Computed values

In diffusing along the Σ11 (113)[1-10] STGB of fcc Rh was studied in RPBE (remark: the same calculation in r2SCAN missed its lab check), where its energy penalty for substitutional occupancy by In relative to its most stable state there equals 0.00 eV and its energy of the In–vacancy complex on Rh sites above the most stable In configuration there equals 0.88 eV.